At the DD-PBE0 on HSE06 geometries level, Pt_Ti in tetragonal SrTiO3 (space group No. 140) (charge +1, spin 1/2, about C1 symmetry, nucleus: Ti with 6 O at 1.84 to 2.07 Å, 3.98 Å from the atom with the most spin) (remark: not checked against measurements; some of the distortion may be the host's own) shows a quadrupole coupling eQVzz/h of ⁴⁷Ti of 7.97 MHz. At the r2SCAN on HSE06 geometries level, the F_O–F_O pair in rutile (TiO2) (charge 0, spin 1, about C2 symmetry, nucleus: Ti with 6 O at 1.91 to 2.00 Å, 3.56 Å from the atom with the most spin, mean of 2 alike) (remark: not checked against measurements) shows a quadrupole coupling eQVzz/h of ⁴⁷Ti of -14.0 MHz.